VCrRu2 (P4/mmm) | optB88-vdW+SOC | density of states within about 0.4 eV of the Fermi energy: 1.262 states/eV per atom | largest local spin magnetic moment μ_spin: 2.142 μ_B | magnitude of the largest atomic orbital magnetic moment: 0.014 μ_B
V3W (Fm-3m), neutral H interstitial, 32-atom cell, W-rich | SG4 (remark: doubtful: it includes the strain energy of another functional's geometry) | ΔEf: -0.3 eV
Ag2MgSrZn2 (P-3m1, no. 164), (11-20) face, 9.0 Å film | PBEsol (remark: doubtful) | density of states within about 0.2 eV of the Fermi energy: 0.512 states/eV per atom
AlFeMnRu (R3m, no. 160), V_Fe⁰ center, 32-atom cell, from the pure elements | PBEsol | ΔEf: 2.0 eV
Sr4MoVO8 (Cmmm), neutral Sr vacancy (site 1 of 2), 28-atom cell | PBEsol | density of states within about 0.4 eV of the Fermi energy: 0.357 states/eV per atom | spin polarization near EF: 17.16 % | total magnetic moment per cell: 1.538 μ_B | largest local spin magnetic moment μ_spin: 0.842 μ_B
InAlAsSb (R3m), (11-20) surface, 10.8 Å film | r²SCAN | conduction band minimum below the vacuum level: 4.1 eV
Hf2GaN (P63/mmc), (10-10) surface, 5.5 Å film | PET-MAD-S 1.6 (machine-learned potential) | surface energy per unit area: 2.3 J m-2
NaCl-type CeSb, (001) face, 12.5 Å film | PBEsol | density of states within about 0.2 eV of the Fermi energy: 4.612 states/eV per atom | spin polarization near EF: 90.88 % | largest local spin magnetic moment μ_spin: 0.781 μ_B
ScTeZr (P4/nmm, no. 129), W_Sc center, 1 in 8 | mBEEF | density of states within about 0.4 eV of the Fermi energy: 0.693 states/eV per atom
NbTe4 (C2/c), Pd substituting for Nb, 1 in 6 | vdW-DF3-opt1 (remark: doubtful) | ΔE_sub: 2.2 eV
Au8Ga3Sn2 (C2/m, no. 12), (100) face, 6.7 Å film | r²SCAN | average nearest-neighbor distance ⟨dNN⟩: 2.591 angstrom | z_max − z_min of the slab's atomic positions: 4.713 angstrom | shortest interatomic distance d_min: 2.532 angstrom
In2AlPAs2 (P1), Si substituting for Al (next to 4 As), 1 in 4 | M11 (remark: doubtful) | theoretical largest energy gap near the Fermi level: 2.102 eV | total magnetic moment per cell: 0.000 μ_B | largest local spin magnetic moment μ_spin: 0.000 μ_B